{"compound": "La3GaO6", "space_group": "#36", "system": "temperature: 300", "method": "DFT-HSE06", "lattice thermal conductivity in its best direction at 300 K by the Boltzmann equation in HSE06 [W/(m K)]": 3.34, "mean lattice thermal conductivity with one isotope of each element at 300 K by the Boltzmann equation in HSE06 [W/(m K)]": 2.69, "share of the heat-carrying phonons' scattering that is by four-phonon collisions at 300 K by the Boltzmann equation in HSE06 [%]": 8.9, "free path beyond which half of the heat is carried at 300 K by the Boltzmann equation in HSE06 [nm]": 34.9, "lattice thermal conductivity along a at 300 K by the Boltzmann equation in HSE06 [W/(m K)]": 2.65, "lattice thermal conductivity along b at 300 K by the Boltzmann equation in HSE06 [W/(m K)]": 2.09}
{"compound": "LiBiTe2O8", "space_group": "#15", "system": "temperature: 300", "method": "DFT-HSE06", "lattice thermal conductivity in its best direction at 300 K by the Boltzmann equation in HSE06 [W/(m K)]": 3.88, "mean lattice thermal conductivity with one isotope of each element at 300 K by the Boltzmann equation in HSE06 [W/(m K)]": 2.51, "share of the heat-carrying phonons' scattering that is by four-phonon collisions at 300 K by the Boltzmann equation in HSE06 [%]": 11.3, "free path beyond which half of the heat is carried at 300 K by the Boltzmann equation in HSE06 [nm]": 8.9, "lattice thermal conductivity along a at 300 K by the Boltzmann equation in HSE06 [W/(m K)]": 1.03, "lattice thermal conductivity along b at 300 K by the Boltzmann equation in HSE06 [W/(m K)]": 2.79}
{"compound": "CuAu-ordered GaAlAs2", "space_group": "#115", "system": "temperature: 300", "method": "DFT-HSE06", "lattice thermal conductivity in its best direction at 300 K by the Boltzmann equation in HSE06 [W/(m K)]": 45.63, "mean lattice thermal conductivity with one isotope of each element at 300 K by the Boltzmann equation in HSE06 [W/(m K)]": 44.30, "share of the heat-carrying phonons' scattering that is by four-phonon collisions at 300 K by the Boltzmann equation in HSE06 [%]": 10.1, "free path beyond which half of the heat is carried at 300 K by the Boltzmann equation in HSE06 [nm]": 265.8, "lattice thermal conductivity along a at 300 K by the Boltzmann equation in HSE06 [W/(m K)]": 45.63, "lattice thermal conductivity along b at 300 K by the Boltzmann equation in HSE06 [W/(m K)]": 45.63, "measured": "Al0.5Ga0.5As (alloy, F-43m): thermal conductivity 11 W/(m K) (alloy)"}
{"compound": "MgAl2O4 spinel", "space_group": "#227", "system": "temperature: 300", "method": "DFT-HSE06", "lattice thermal conductivity in its best direction at 300 K by the Boltzmann equation in HSE06 [W/(m K)]": 36.16, "mean lattice thermal conductivity with one isotope of each element at 300 K by the Boltzmann equation in HSE06 [W/(m K)]": 36.59, "share of the heat-carrying phonons' scattering that is by four-phonon collisions at 300 K by the Boltzmann equation in HSE06 [%]": 2.6, "free path beyond which half of the heat is carried at 300 K by the Boltzmann equation in HSE06 [nm]": 88.3, "lattice thermal conductivity along a at 300 K by the Boltzmann equation in HSE06 [W/(m K)]": 36.16, "lattice thermal conductivity along b at 300 K by the Boltzmann equation in HSE06 [W/(m K)]": 36.16, "measured": "thermal conductivity 15 W/(m K) (ceramic)"}